Relaxed structures from a DFT study of Na on Al's site in Al7BN8 (Cm)

They can include metastable forms and reference structures, such as a clean host or a free molecule. Learned potentials proposed many of the starting structures, and made any amorphous part.

A periodic cell (Al41B6N48Na, atomic moments summing to 1.4 μB), relaxed in r2SCAN with forces of up to 0.20 eV/Å left:
96
Lattice="9.7657 0 0.0055 4.8829 -9.1373 0.0027 -0.0177 0 -10.5579" pbc="T T T"
Al 5.003 -6.104 -10.545
N 12.902 -6.084 -10.546
N 8.012 -3.061 -10.548
Al 9.882 -3.038 -10.542
N 2.975 -0.016 -10.507
Al 2.469 -4.613 -9.651
Al 7.353 -7.668 -9.643
N 5.458 -7.627 -9.62
Al 12.289 -7.565 -9.625
N 5.485 -4.561 -9.64
N 10.36 -4.572 -9.64
Al 7.364 -4.54 -9.648
Al 7.439 -1.571 -9.629
Al 2.452 -1.484 -9.643
N 10.327 -1.512 -9.615
N 10.447 -7.355 -9.499
N 5.564 -1.817 -9.484
Al 4.941 -4.586 -7.864
Al 9.827 -4.559 -7.861
N 7.9 -7.74 -7.784
Al 4.95 -7.6 -7.845
Al 9.805 -7.615 -7.812
N 12.807 -7.487 -7.77
N 3.027 -4.699 -7.807
N 7.913 -4.446 -7.803
N 7.92 -1.657 -7.772
Al 4.905 -1.517 -7.786
Al 9.831 -1.541 -7.838
N 3.012 -1.404 -7.785
N 10.413 -9.136 -6.988
N 5.534 -6.084 -6.989
Al 7.37 -6.089 -6.981
N 10.585 -6.074 -6.992
B 12.213 -6.094 -6.988
Al 2.484 -3.058 -6.983
N 5.701 -3.061 -7.004
N 10.414 -3.056 -6.985
B 7.332 -3.048 -6.993
N 0.811 0 -7.012
B 2.438 -0.001 -6.995
Al 7.374 0 -6.98
N 12.744 -6.088 -5.393
N 7.858 -3.054 -5.398
N 2.978 -0.003 -5.397
Al 9.757 -9.134 -5.265
Al 4.876 -6.095 -5.277
N 8.011 -6.089 -5.255
Al 9.883 -6.073 -5.252
N 3.129 -3.053 -5.259
Al 5 -3.066 -5.254
Al 9.756 -3.046 -5.273
Al 0.124 0 -5.258
N 8.011 -0.001 -5.254
N 5.504 -7.588 -4.368
Al 7.38 -7.586 -4.365
N 10.376 -7.621 -4.381
Al 12.258 -7.641 -4.371
N 5.497 -4.602 -4.356
Al 7.376 -4.604 -4.362
Al 2.493 -4.539 -4.363
Al 2.495 -1.556 -4.37
N 5.492 -1.514 -4.386
Al 7.375 -1.499 -4.376
N 10.385 -1.55 -4.367
N 10.379 -4.536 -4.35
Al 4.978 -7.625 -2.591
Al 9.831 -7.584 -2.601
Al 4.958 -4.565 -2.583
Al 9.841 -4.576 -2.577
Al 4.944 -1.551 -2.608
Al 9.859 -1.513 -2.589
N 12.841 -7.727 -2.543
N 7.924 -7.497 -2.522
N 7.925 -4.692 -2.52
N 3.043 -4.449 -2.522
N 3.039 -1.648 -2.528
N 7.957 -1.417 -2.547
N 10.713 -9.136 -2.017
B 7.356 -0.001 -1.841
N 5.715 -6.09 -1.74
B 7.34 -6.09 -1.714
N 10.428 -6.091 -1.716
Al 12.272 -6.102 -1.705
B 2.453 -3.054 -1.719
N 5.542 -3.043 -1.72
Al 7.387 -3.041 -1.709
N 10.595 -3.045 -1.738
N 0.647 0 -1.734
Al 2.499 -0.005 -1.671
N 7.855 -6.091 -0.123
N 2.963 -3.057 -0.124
N 7.841 -0.004 -0.098
Al 9.743 -6.06 -0.012
Al 4.839 -3.106 -0.032
Al 0.02 0.001 -0.001
Na 5.163 -0.013 0.002

A periodic cell (Al41B6N48Na, charge +2), relaxed in r2SCAN with forces of up to 0.36 eV/Å left:
96
Lattice="9.7657 0 0.0055 4.8829 -9.1373 0.0027 -0.0177 0 -10.5579" pbc="T T T"
Al 4.972 -6.105 -10.503
N 12.868 -6.109 -10.519
Al 4.877 -3.073 -10.506
N 8.049 -3.023 -10.519
Al 9.933 -3.035 -10.496
Al 0.073 -0.01 -10.501
N 10.262 -7.685 -9.778
Al 12.212 -7.631 -9.701
Al 2.687 -1.429 -9.656
N 5.49 -7.635 -9.62
Al 7.344 -7.547 -9.621
Al 2.477 -4.61 -9.631
N 5.477 -4.579 -9.628
N 10.369 -4.613 -9.625
Al 7.356 -4.499 -9.622
N 5.52 -1.663 -9.579
Al 7.354 -1.601 -9.569
N 10.512 -1.477 -9.638
Al 9.789 -7.698 -7.899
Al 4.926 -7.604 -7.851
Al 4.945 -4.591 -7.858
Al 4.98 -1.514 -7.864
Al 9.892 -1.531 -7.861
N 7.895 -7.733 -7.804
N 12.756 -7.507 -7.836
N 3.026 -4.708 -7.791
Al 9.836 -4.578 -7.846
N 7.918 -4.435 -7.785
N 7.963 -1.641 -7.776
N 3.058 -1.376 -7.785
N 5.7 -9.128 -7.011
B 7.33 -9.124 -7.01
N 10.567 -6.151 -7.032
N 5.524 -6.097 -6.981
Al 7.373 -6.084 -6.973
B 12.185 -6.123 -7.019
N 5.728 -3.064 -7.024
B 7.346 -3.063 -6.996
N 10.439 -3.058 -6.992
Al 2.512 -3.045 -6.995
N 5.532 -0.004 -6.955
Al 7.369 -0.005 -6.973
N 7.853 -9.122 -5.398
N 12.707 -6.119 -5.372
N 7.852 -3.046 -5.375
Al 4.976 -9.128 -5.273
Al 4.845 -6.096 -5.279
N 8.03 -6.088 -5.253
Al 5.049 -3.08 -5.326
Al 9.742 -3.063 -5.298
N 12.872 -9.128 -5.233
Al 9.907 -6.127 -5.232
N 3.16 -3.029 -5.241
Al 4.864 0.001 -5.239
Al 2.417 -1.525 -4.457
N 5.48 -7.588 -4.369
Al 7.352 -7.566 -4.406
Al 7.381 -4.605 -4.368
Al 2.492 -4.537 -4.38
N 10.381 -4.544 -4.363
Al 7.395 -1.487 -4.354
N 10.338 -1.549 -4.377
Al 12.235 -7.669 -4.317
N 5.488 -4.597 -4.341
N 5.502 -1.524 -4.342
N 10.341 -7.684 -4.178
Al 4.617 -2.062 -2.885
Al 5.061 -7.596 -2.587
Al 4.998 -4.624 -2.554
Al 9.84 -4.55 -2.593
Al 9.945 -1.538 -2.582
N 12.884 -7.775 -2.47
N 7.801 -7.434 -2.542
N 7.916 -4.669 -2.517
N 3.079 -4.416 -2.526
N 2.921 -1.621 -2.548
N 7.991 -1.335 -2.482
Al 9.636 -7.439 -2.418
N 5.551 -9.135 -1.696
Al 7.385 -9.089 -1.723
B 12.891 -9.116 -1.718
N 5.697 -6.085 -1.693
Al 12.292 -6.072 -1.682
B 7.305 -6.044 -1.676
N 10.469 -6.017 -1.714
B 2.419 -3.084 -1.668
N 10.597 -3.06 -1.714
N 5.561 -3.027 -1.711
Al 7.432 -3.039 -1.678
Na 5.867 -0.705 -0.981
N 9.459 -8.212 -0.407
N 7.951 -0.018 -0.176
N 7.828 -6.014 -0.118
N 3.001 -3.043 -0.141
N 8.17 -8.934 -0.032
Al 9.715 -6.075 -0.026

A periodic cell (Al41B6N48Na, charge +4), relaxed in r2SCAN with forces of up to 0.28 eV/Å left:
96
Lattice="9.7657 0 0.0055 4.8829 -9.1373 0.0027 -0.0177 0 -10.5579" pbc="T T T"
Al 4.938 -6.085 -10.493
N 12.825 -6.142 -10.533
Al 4.878 -3.028 -10.529
N 8.043 -3.005 -10.514
Al 9.907 -3.046 -10.509
Al 0.107 -0.011 -10.503
N 8.8 -8.334 -10.088
N 10.039 -7.735 -9.773
Al 12.289 -7.657 -9.673
N 5.518 -7.624 -9.621
Al 2.482 -4.629 -9.637
N 5.456 -4.554 -9.627
N 10.372 -4.619 -9.638
Al 7.323 -4.406 -9.556
Al 2.554 -1.604 -9.629
N 5.562 -1.629 -9.607
Al 7.387 -1.567 -9.585
N 10.463 -1.501 -9.628
Al 7.311 -7.35 -9.452
Al 9.834 -4.547 -7.856
Al 4.982 -1.507 -7.892
Al 4.931 -7.603 -7.825
Al 9.776 -7.635 -7.788
N 12.758 -7.514 -7.85
N 3.026 -4.713 -7.812
Al 4.935 -4.57 -7.846
N 7.92 -4.417 -7.758
N 7.956 -1.644 -7.775
Al 9.868 -1.532 -7.837
N 3.056 -1.379 -7.845
N 7.887 -7.672 -7.705
N 10.588 -6.1 -7.067
N 5.702 -9.129 -7.019
N 10.421 -9.136 -6.999
N 5.527 -6.08 -6.984
B 12.207 -6.079 -7.024
Al 2.513 -3.054 -7.005
N 10.44 -3.052 -6.987
N 5.724 -3.042 -7.02
B 7.338 -3.037 -6.979
B 2.44 -0.002 -7.002
Al 7.373 -0.013 -6.98
Al 7.364 -6.03 -6.901
N 2.977 -0.049 -5.48
N 12.738 -6.097 -5.417
N 7.846 -3.049 -5.353
Al 4.862 -6.082 -5.277
Al 9.937 -6.073 -5.311
N 3.165 -3.063 -5.277
Al 5.045 -3.068 -5.309
Al 9.738 -3.057 -5.289
Al 0.108 -0.001 -5.275
Al 4.875 -0.005 -5.292
N 8.017 -0.002 -5.263
N 8.049 -6.1 -5.19
Al 7.355 -7.669 -4.48
Al 2.432 -1.58 -4.484
Al 12.321 -7.654 -4.379
N 5.497 -7.587 -4.375
N 10.447 -7.638 -4.394
Al 2.496 -4.55 -4.394
N 10.352 -1.552 -4.376
Al 7.405 -1.472 -4.361
N 5.488 -4.591 -4.329
Al 7.367 -4.608 -4.333
N 10.372 -4.547 -4.346
N 5.507 -1.487 -4.34
Al 9.597 -7.299 -2.862
Al 4.677 -1.946 -2.832
N 7.956 -7.869 -2.735
Al 5.183 -7.597 -2.573
Al 4.938 -4.59 -2.571
Al 9.848 -4.554 -2.577
N 2.903 -1.82 -2.586
Al 9.961 -1.556 -2.588
N 12.943 -7.786 -2.49
N 3.029 -4.51 -2.523
N 8.009 -1.321 -2.487
N 7.902 -4.654 -2.44
Al 2.563 -0.165 -1.825
B 12.93 -9.115 -1.746
N 10.401 -6.156 -1.739
Al 12.271 -6.152 -1.713
N 5.741 -6.021 -1.667
B 2.422 -3.15 -1.727
N 10.585 -3.097 -1.706
N 5.557 -3.012 -1.718
Al 7.412 -2.952 -1.66
N 0.737 -0.028 -1.675
B 7.206 -5.663 -1.476
Na 5.826 -0.247 -0.885
N 3.727 -0.213 -0.281
N 2.997 -3.09 -0.157
N 7.985 -0.004 -0.178
N 7.818 -5.93 -0.103
Al 9.701 -6.002 -0.048

A periodic cell (Al41B6N48Na, charge +4, atomic moments summing to 1.4 μB), relaxed in r2SCAN with forces of up to 0.46 eV/Å left:
96
Lattice="9.7657 0 0.0055 4.8829 -9.1373 0.0027 -0.0177 0 -10.5579" pbc="T T T"
Al 4.998 -9.136 -10.502
Al 4.939 -6.076 -10.492
N 12.827 -6.141 -10.528
N 8.027 -2.993 -10.517
Al 9.903 -3.047 -10.509
N 8.834 -8.294 -10.141
N 10.111 -7.727 -9.734
Al 12.251 -7.643 -9.665
N 5.532 -7.611 -9.628
Al 2.465 -4.636 -9.635
N 10.358 -4.62 -9.64
N 5.457 -4.525 -9.629
Al 7.331 -4.406 -9.561
N 5.573 -1.675 -9.582
Al 2.546 -1.586 -9.632
Al 7.454 -1.528 -9.604
N 10.442 -1.501 -9.625
Al 7.34 -7.358 -9.504
Al 9.83 -4.551 -7.859
Al 4.941 -7.603 -7.835
Al 9.783 -7.637 -7.805
N 12.768 -7.512 -7.848
N 3.022 -4.716 -7.811
Al 4.927 -4.576 -7.848
N 7.915 -4.415 -7.759
N 7.943 -1.64 -7.782
Al 4.942 -1.496 -7.84
Al 9.866 -1.531 -7.836
N 3.042 -1.398 -7.833
N 7.89 -7.68 -7.732
N 10.59 -6.101 -7.066
N 5.702 -9.13 -7.02
N 10.423 -9.133 -6.995
N 5.53 -6.08 -6.988
B 12.21 -6.083 -7.022
Al 2.503 -3.064 -6.999
N 10.431 -3.054 -6.987
N 5.722 -3.036 -7.042
B 7.341 -3.04 -6.985
B 2.438 -0.005 -7.007
Al 7.377 -0.003 -6.976
Al 7.369 -6.044 -6.913
N 2.978 -0.048 -5.485
N 12.743 -6.095 -5.415
N 7.843 -3.046 -5.36
Al 4.997 -9.136 -5.271
Al 9.758 -9.136 -5.284
Al 4.868 -6.084 -5.28
Al 9.939 -6.072 -5.315
N 3.166 -3.063 -5.274
Al 5.046 -3.066 -5.318
Al 9.737 -3.057 -5.287
N 8.023 -0.001 -5.262
N 8.051 -6.106 -5.195
Al 7.363 -7.676 -4.471
Al 2.431 -1.576 -4.479
Al 12.327 -7.651 -4.379
N 5.504 -7.585 -4.371
N 10.455 -7.634 -4.4
Al 2.496 -4.551 -4.391
N 10.351 -1.552 -4.376
Al 7.408 -1.469 -4.363
N 5.492 -4.586 -4.339
Al 7.371 -4.61 -4.342
N 10.37 -4.548 -4.345
N 5.51 -1.488 -4.348
Al 9.606 -7.292 -2.869
Al 4.669 -1.95 -2.848
N 7.985 -7.903 -2.735
Al 5.192 -7.601 -2.567
Al 4.938 -4.594 -2.581
Al 9.847 -4.554 -2.574
N 2.9 -1.824 -2.583
Al 9.975 -1.546 -2.583
N 12.947 -7.785 -2.489
N 3.03 -4.513 -2.523
N 8.013 -1.317 -2.489
N 7.9 -4.645 -2.45
B 12.918 -9.113 -1.751
Al 2.605 -0.173 -1.771
N 10.404 -6.156 -1.74
Al 12.273 -6.152 -1.709
N 5.744 -6.014 -1.669
B 2.414 -3.155 -1.721
N 10.577 -3.096 -1.706
N 5.553 -3.006 -1.725
Al 7.411 -2.945 -1.671
N 0.759 -0.024 -1.669
B 7.208 -5.644 -1.474
Na 5.763 -0.195 -0.879
N 12.856 -9.13 -0.178
N 2.965 -3.11 -0.151
N 7.819 -5.898 -0.11
N 3.653 -0.356 -0.141
Al 9.71 -6.033 -0.039
Al 4.842 -3.054 -0.013

A periodic cell (Al41B6N48Na, charge -1, atomic moments summing to 0.7 μB), relaxed in r2SCAN with forces of up to 0.26 eV/Å left:
96
Lattice="9.7657 0 0.0055 4.8829 -9.1373 0.0027 -0.0177 0 -10.5579" pbc="T T T"
Al 4.998 -6.111 -10.544
Al 9.751 -6.069 -10.543
N 12.899 -6.088 -10.544
N 8.013 -3.056 -10.55
Al 9.878 -3.028 -10.54
N 2.917 -0.009 -10.514
Al 2.472 -4.61 -9.655
Al 7.362 -4.537 -9.654
Al 7.361 -7.651 -9.636
N 5.464 -7.631 -9.622
Al 12.227 -7.566 -9.638
N 5.487 -4.586 -9.642
N 10.366 -4.548 -9.642
Al 7.369 -1.571 -9.644
Al 2.463 -1.496 -9.638
N 10.334 -1.505 -9.618
N 10.418 -7.371 -9.513
N 5.538 -1.785 -9.512
Al 4.942 -7.601 -7.853
Al 4.95 -4.584 -7.868
Al 9.837 -4.558 -7.866
N 7.905 -7.741 -7.779
Al 9.827 -7.605 -7.841
N 12.802 -7.486 -7.777
N 3.031 -4.692 -7.808
N 7.917 -4.45 -7.805
N 7.916 -1.655 -7.78
Al 4.933 -1.52 -7.827
Al 9.824 -1.538 -7.847
N 3.018 -1.402 -7.784
N 10.417 -9.132 -6.991
N 5.536 -6.09 -6.99
Al 7.375 -6.091 -6.98
N 10.587 -6.064 -6.979
B 12.21 -6.092 -6.987
Al 2.489 -3.052 -6.982
N 5.705 -3.069 -6.994
B 7.331 -3.05 -6.995
N 10.417 -3.05 -6.986
N 0.813 0.001 -7.016
B 2.446 -0.001 -7.001
Al 7.375 0 -6.983
N 12.751 -6.087 -5.392
N 7.867 -3.056 -5.398
N 2.983 -0.002 -5.395
Al 9.764 -9.136 -5.276
Al 4.88 -6.096 -5.278
N 8.013 -6.087 -5.252
Al 9.887 -6.073 -5.251
N 3.131 -3.055 -5.256
Al 5.004 -3.066 -5.258
Al 9.763 -3.045 -5.273
Al 0.129 -0.001 -5.261
N 8.015 -0.002 -5.252
N 5.51 -7.591 -4.368
Al 7.388 -7.587 -4.365
N 10.376 -7.62 -4.382
Al 12.257 -7.642 -4.371
N 5.497 -4.604 -4.352
Al 7.378 -4.601 -4.36
Al 2.494 -4.541 -4.363
Al 2.504 -1.555 -4.37
N 5.494 -1.518 -4.39
Al 7.375 -1.501 -4.376
N 10.392 -1.548 -4.366
N 10.38 -4.535 -4.345
Al 4.971 -7.622 -2.593
Al 9.85 -7.599 -2.591
Al 4.959 -4.566 -2.577
Al 9.842 -4.578 -2.571
Al 4.965 -1.541 -2.601
Al 9.854 -1.519 -2.59
N 7.958 -1.434 -2.553
N 12.84 -7.713 -2.548
N 7.931 -7.497 -2.522
N 7.928 -4.7 -2.521
N 3.044 -4.446 -2.524
N 3.047 -1.649 -2.528
N 5.833 -0.003 -2.016
B 7.344 -0.004 -1.802
N 5.718 -6.097 -1.741
B 7.347 -6.096 -1.709
N 10.431 -6.089 -1.714
Al 12.273 -6.098 -1.701
B 2.459 -3.051 -1.713
N 5.547 -3.051 -1.724
Al 7.389 -3.048 -1.709
N 10.599 -3.043 -1.738
N 0.643 -0.001 -1.741
Al 2.493 -0.005 -1.691
N 7.868 -6.088 -0.126
N 2.977 -3.057 -0.128
N 7.846 0 -0.12
Al 4.871 -3.088 -0.007
Al 0.01 0.001 -0.002
Na 5.104 -0.007 -0.019

A periodic cell (Al41B6N48Na, charge +1, atomic moments summing to 2.1 μB), relaxed in r2SCAN with forces of up to 0.15 eV/Å left:
96
Lattice="9.7657 0 0.0055 4.8829 -9.1373 0.0027 -0.0177 0 -10.5579" pbc="T T T"
Al 5.003 -6.101 -10.544
N 12.899 -6.084 -10.543
N 8.015 -3.059 -10.544
Al 9.885 -3.04 -10.54
N 2.99 -0.003 -10.51
N 5.454 -7.635 -9.624
Al 7.345 -7.648 -9.631
Al 12.314 -7.56 -9.619
Al 2.475 -4.611 -9.644
N 5.48 -4.562 -9.635
N 10.365 -4.58 -9.634
Al 7.356 -4.533 -9.64
Al 7.426 -1.581 -9.624
Al 2.46 -1.494 -9.633
N 10.331 -1.505 -9.622
N 10.436 -7.331 -9.484
N 5.548 -1.805 -9.49
Al 4.94 -4.586 -7.857
Al 9.824 -4.557 -7.855
N 7.894 -7.739 -7.785
Al 4.953 -7.602 -7.839
Al 9.785 -7.62 -7.78
N 12.807 -7.49 -7.776
N 3.026 -4.702 -7.803
N 7.911 -4.444 -7.801
N 7.921 -1.655 -7.779
Al 4.903 -1.523 -7.784
Al 9.833 -1.54 -7.837
N 3.011 -1.405 -7.787
N 5.533 -6.086 -6.988
Al 7.368 -6.083 -6.976
N 10.586 -6.082 -7.001
B 12.218 -6.094 -6.99
Al 2.485 -3.061 -6.978
N 5.703 -3.059 -7.003
N 10.416 -3.055 -6.986
B 7.334 -3.05 -6.992
N 0.812 -0.002 -7.012
B 2.432 -0.005 -6.995
N 5.53 -0.002 -6.991
Al 7.375 -0.003 -6.98
N 12.743 -6.09 -5.397
N 7.86 -3.054 -5.399
N 2.977 -0.004 -5.401
Al 4.875 -6.093 -5.276
N 8.018 -6.092 -5.254
Al 9.888 -6.075 -5.251
N 3.134 -3.051 -5.256
Al 5.005 -3.067 -5.254
Al 9.758 -3.049 -5.274
Al 0.124 -0.002 -5.259
Al 4.871 -0.003 -5.269
N 8.013 -0.003 -5.257
N 5.5 -7.59 -4.369
Al 7.373 -7.587 -4.376
N 10.383 -7.633 -4.373
Al 12.27 -7.642 -4.377
N 5.499 -4.6 -4.352
Al 7.379 -4.605 -4.363
Al 2.497 -4.54 -4.365
N 10.383 -4.541 -4.35
Al 2.489 -1.556 -4.379
N 10.382 -1.552 -4.366
N 5.501 -1.509 -4.374
Al 7.388 -1.501 -4.379
Al 4.984 -7.623 -2.593
Al 9.804 -7.548 -2.622
Al 4.958 -4.569 -2.583
Al 9.841 -4.573 -2.581
Al 4.92 -1.594 -2.623
Al 9.867 -1.518 -2.59
N 12.843 -7.736 -2.539
N 7.916 -7.494 -2.525
N 7.924 -4.695 -2.516
N 3.041 -4.449 -2.519
N 3.032 -1.65 -2.528
N 7.961 -1.408 -2.54
N 5.843 -0.001 -2.051
B 7.408 -0.003 -1.83
N 5.713 -6.09 -1.738
B 7.332 -6.084 -1.716
N 10.428 -6.097 -1.711
Al 12.275 -6.101 -1.705
B 2.449 -3.059 -1.717
N 10.595 -3.05 -1.735
N 5.544 -3.045 -1.713
Al 7.391 -3.043 -1.706
N 0.653 -0.002 -1.728
Al 2.502 -0.003 -1.692
N 7.846 -6.088 -0.118
N 2.961 -3.055 -0.121
N 7.811 -0.002 -0.12
Na 10.073 -9.135 -0.016
Al 9.72 -6.029 -0.023
Al 4.837 -3.11 -0.025
Al 0.012 -0.001 -0.006

A periodic cell (Al41B6N48Na, charge +3, atomic moments summing to 0.7 μB), relaxed in r2SCAN with forces of up to 0.30 eV/Å left:
96
Lattice="9.7657 0 0.0055 4.8829 -9.1373 0.0027 -0.0177 0 -10.5579" pbc="T T T"
N 8.152 -8.938 -10.501
Al 4.96 -6.104 -10.503
N 12.847 -6.111 -10.517
Al 4.88 -3.052 -10.522
N 8.043 -3.026 -10.525
Al 9.92 -3.025 -10.491
Al 0.063 -0.004 -10.492
N 10.159 -7.678 -9.744
Al 12.201 -7.632 -9.694
N 5.485 -7.63 -9.612
Al 7.326 -7.524 -9.565
Al 2.492 -4.599 -9.62
N 5.474 -4.572 -9.641
N 10.384 -4.597 -9.615
Al 7.352 -4.496 -9.624
N 5.518 -1.613 -9.63
Al 7.35 -1.588 -9.592
Al 2.632 -1.461 -9.613
N 10.488 -1.477 -9.626
Al 4.945 -4.583 -7.866
Al 4.979 -1.507 -7.898
N 7.88 -7.722 -7.77
Al 9.763 -7.681 -7.836
Al 4.917 -7.601 -7.84
N 12.744 -7.506 -7.843
N 3.028 -4.702 -7.783
Al 9.833 -4.559 -7.841
N 7.918 -4.431 -7.789
N 7.954 -1.642 -7.788
Al 9.877 -1.53 -7.848
N 3.056 -1.377 -7.773
N 5.693 -9.126 -7.005
B 7.318 -9.121 -6.993
N 5.52 -6.088 -6.984
Al 7.365 -6.066 -6.961
N 10.569 -6.132 -7.049
B 12.19 -6.107 -7.023
N 5.728 -3.052 -7.05
B 7.345 -3.051 -7.011
N 10.441 -3.051 -6.978
Al 2.516 -3.04 -6.974
N 5.529 -0.01 -6.97
Al 7.365 -0.01 -6.98
N 7.852 -9.122 -5.397
N 12.713 -6.104 -5.383
N 7.848 -3.043 -5.376
Al 4.977 -9.127 -5.268
Al 4.847 -6.086 -5.282
Al 9.912 -6.097 -5.272
Al 5.075 -3.075 -5.346
Al 9.739 -3.056 -5.287
Al 4.864 -0.02 -5.257
N 12.877 -9.133 -5.246
N 8.033 -6.087 -5.244
N 3.178 -3.016 -5.216
N 5.479 -7.581 -4.365
Al 7.342 -7.573 -4.417
Al 7.386 -4.6 -4.365
Al 2.5 -4.531 -4.378
N 10.388 -4.544 -4.356
Al 2.41 -1.512 -4.445
Al 7.396 -1.482 -4.352
N 10.336 -1.545 -4.367
N 10.374 -7.668 -4.273
Al 12.268 -7.662 -4.348
N 5.491 -4.591 -4.337
N 5.504 -1.523 -4.336
Al 4.57 -2.169 -2.943
Al 5.07 -7.608 -2.584
Al 9.641 -7.346 -2.64
Al 9.846 -4.538 -2.59
Al 9.958 -1.534 -2.571
N 12.888 -7.774 -2.482
N 7.834 -7.455 -2.532
Al 5.015 -4.651 -2.546
N 7.926 -4.684 -2.511
N 3.083 -4.419 -2.515
N 2.926 -1.613 -2.533
N 8.002 -1.332 -2.477
N 5.574 -9.134 -1.674
Al 7.414 -9.098 -1.7
B 12.904 -9.109 -1.724
N 5.716 -6.105 -1.684
N 10.451 -6.058 -1.714
Al 12.294 -6.085 -1.688
B 7.314 -6.048 -1.666
N 10.601 -3.067 -1.701
N 5.56 -3.047 -1.727
Al 7.431 -3.048 -1.684
B 2.417 -3.088 -1.649
Na 5.899 -0.745 -1.178
N 9.5 -8.474 -0.171
N 7.938 -0.004 -0.181
N 7.856 -6.04 -0.118
N 2.998 -3.034 -0.132
Al 9.729 -6.005 -0.018

A periodic cell (Al41B6N48Na, charge -2), relaxed in r2SCAN with forces of up to 0.31 eV/Å left:
96
Lattice="9.7657 0 0.0055 4.8829 -9.1373 0.0027 -0.0177 0 -10.5579" pbc="T T T"
Al 4.917 -6.113 -10.503
Al 9.883 -3.055 -10.537
Al 4.855 -3.045 -10.543
N 8.01 -3.022 -10.546
Al 4.999 -0.02 -10.529
Al 9.711 -0.015 -10.544
Al 7.357 -4.547 -9.708
N 5.142 -7.654 -9.61
N 10.362 -7.594 -9.618
Al 12.308 -7.592 -9.632
N 5.472 -4.562 -9.644
N 10.334 -4.61 -9.636
Al 12.211 -4.612 -9.636
N 5.511 -1.571 -9.615
Al 7.367 -1.555 -9.646
Al 2.498 -1.504 -9.648
N 10.372 -1.51 -9.633
Na 7.343 -7.671 -9.545
Al 4.949 -4.597 -7.862
Al 9.811 -4.574 -7.86
Al 4.937 -1.528 -7.856
Al 9.852 -1.525 -7.854
Al 9.812 -7.656 -7.82
Al 4.902 -7.61 -7.833
N 3.024 -4.716 -7.803
N 7.9 -4.477 -7.831
N 7.929 -1.632 -7.819
N 3.04 -1.442 -7.796
N 12.742 -7.486 -7.734
N 7.988 -7.783 -7.47
N 5.694 -9.131 -6.978
N 5.532 -6.1 -6.979
N 10.568 -6.096 -7
B 12.192 -6.124 -6.983
Al 2.491 -3.064 -6.993
N 5.695 -3.06 -7.023
N 10.413 -3.057 -7.002
B 7.333 -3.039 -7.022
N 5.541 -0.042 -6.964
Al 7.368 -0.017 -6.962
B 7.35 -9.064 -6.9
Al 7.383 -6.121 -6.938
N 7.849 -3.017 -5.501
N 12.749 -6.114 -5.384
Al 4.876 -6.103 -5.265
N 3.136 -3.06 -5.269
Al 9.746 -3.071 -5.283
Al 5.006 -3.049 -5.26
N 2.955 -0.037 -5.283
Al 4.851 -0.019 -5.258
N 7.997 -6.056 -5.188
Al 9.873 -6.092 -5.246
Al 0.116 -0.012 -5.24
N 8.007 -0.005 -5.235
Al 12.236 -7.651 -4.353
Al 2.529 -4.556 -4.374
N 5.492 -4.598 -4.355
N 10.442 -4.553 -4.396
Al 7.38 -4.51 -4.408
Al 7.382 -1.509 -4.354
N 5.483 -7.598 -4.335
Al 7.361 -7.57 -4.323
N 10.347 -7.647 -4.344
Al 2.466 -1.602 -4.348
N 10.345 -1.576 -4.345
N 5.501 -1.516 -4.344
N 8.069 -4.208 -2.792
Al 4.915 -7.661 -2.568
Al 9.813 -7.595 -2.556
Al 5.006 -4.573 -2.56
Al 9.839 -4.508 -2.63
Al 4.939 -1.538 -2.565
Al 9.806 -1.54 -2.564
N 12.784 -7.709 -2.521
N 7.876 -7.522 -2.462
N 3.075 -4.462 -2.529
N 3.032 -1.708 -2.549
N 7.897 -1.293 -2.505
N 10.399 -6.056 -1.758
N 10.577 -9.124 -1.745
B 12.2 -9.129 -1.722
N 5.703 -6.158 -1.7
Al 12.237 -6.072 -1.717
B 2.473 -3.054 -1.705
N 5.548 -3.042 -1.696
N 10.634 -3.041 -1.722
Al 7.397 -2.95 -1.724
Al 2.491 -0.092 -1.679
N 0.644 -0.027 -1.714
B 7.226 -6.426 -1.5
N 7.889 -5.96 -0.291
N 2.983 -3.097 -0.106
N 3.233 -0.204 -0.081
N 7.822 -0.022 -0.144
Al 9.744 -6.11 -0.027
N 12.831 -6.068 0.005
